Calculated properties

[optB86b-vdW] Ti2CSi (space group R-3m, no. 166) (remark: doubtful: it includes the strain energy of another functional's geometry): E_f = -0.79 eV atom⁻¹
[DFT (PBE)] CoRu (space group Cmmm, no. 65): E_f = 0.38 eV atom⁻¹
[AM05] Zn3SeTe2 (space group P3m1, no. 156): E_f = -0.48 eV atom⁻¹
[MACE-MPA-0 (machine-learned potential)] FeBNP (space group P-6m2, no. 187) (remark: not the ground state; doubtful: it includes the strain energy of another functional's geometry): E_f = 0.13 eV atom⁻¹
[PET-MAD-S 1.6 (machine-learned potential)] Nb2TiN3 (space group I4/mmm, no. 139): E_f = -1.44 eV atom⁻¹
[PBE+U] Ni2SrBa3O6 (space group Cc, no. 9): E_f = -2.34 eV atom⁻¹
[RPBE] NiCo3Si8 (space group C2/m, no. 12) (remark: doubtful: it includes the strain energy of another functional's geometry): E_f = -0.35 eV atom⁻¹
[PBE+D4] AgLiCl3 (space group R3c, no. 161): E_f = -1.04 eV atom⁻¹
[r2SCAN meta-GGA] WNb7CN5 (space group Amm2, no. 38) (remark: doubtful: it includes the strain energy of another functional's geometry): E_f = -0.95 eV atom⁻¹
[r2SCAN+rVV10] SnSi4C3Ge2 (space group R3m, no. 160) (remark: doubtful: it includes the strain energy of another functional's geometry): E_f = 0.11 eV atom⁻¹
[DFT-LDA] TlCsH2 (space group R-3m, no. 166) (remark: doubtful: it includes the strain energy of another functional's geometry): E_f = 0.04 eV atom⁻¹
[DFT (PBEsol)] SnHfBa2Se6 (space group P-3m1, no. 164): E_f = -1.28 eV atom⁻¹
[PBEsol+D3] ordered SnS1.25Se0.75 (space group Cm, no. 8) (remark: doubtful: it includes the strain energy of another functional's geometry): E_f = -0.47 eV atom⁻¹
[DFT (PBE)] PbSi3C2Ge2 (space group P3m1, no. 156): E_f = 0.18 eV atom⁻¹
[DFT (PBEsol)] ordered Ta0.5Nb0.5C (space group P-6, no. 174) (remark: doubtful: it includes the strain energy of another functional's geometry): E_f = -0.14 eV atom⁻¹
[r2SCAN meta-GGA] NbTaN (space group P4/nmm, no. 129) (remark: doubtful: it includes the strain energy of another functional's geometry): E_f = -0.83 eV atom⁻¹
[DFT-LDA] Al8Te3Se2S3 (space group P4mm, no. 99) (remark: doubtful: it includes the strain energy of another functional's geometry): E_f = -0.25 eV atom⁻¹
[DFT (PBEsol)] Ta2NiO6 (space group P-1, no. 2): E_f = -2.28 eV atom⁻¹
[r2SCAN+rVV10] VMnS2Se2 (space group P-6m2, no. 187) (remark: not the ground state; doubtful: it includes the strain energy of another functional's geometry): E_f = -0.70 eV atom⁻¹
[DFT (PBE)] Fe2Mn3O5 (space group R-3m, no. 166): E_f = -1.08 eV atom⁻¹
[DFT (PBE)] ZrO2 (space group C2/m): E_f = -3.37 eV atom⁻¹; vs observed: ZrO2 (phase not stated): formation enthalpy -266 kcal/mol
[DFT-LDA] Pb2CGe (space group P-6m2, no. 187): E_f = 1.62 eV atom⁻¹
[DFT (PBEsol)] HfZrTi2O8 (space group I-4m2): E_f = -3.26 eV atom⁻¹
[SCAN] Al2Ga2N3As (space group Pm, no. 6) (remark: doubtful: it includes the strain energy of another functional's geometry): E_f = -0.71 eV atom⁻¹